cubic indium(III) oxide, W_In-V_In, Q = 0 e, one In site with CN = 6, d(In–O) = 2.18 Å, the other with CN = 6, d(In–O) = 2.13–2.23 Å / r2SCAN / Bader charge of In (one atom 5.0 Å from the defect's centre) 1.94 e
IGZO (InGaZnO4) (P2/m, no. 10), Se_O, Ga and Zn ordered in rows, charge 0, on the O site with 1 Ga at 1.94 Å and 3 In at 2.21 to 2.23 Å, atom: In with 5 O at 2.11 to 2.29 Å and 1 Se at 2.52 Å, 2.5 Å from the defect / r2SCAN / Bader charge of In (ground state) 1.83 e / change in the Bader charge of In (from the perfect crystal) -0.11 e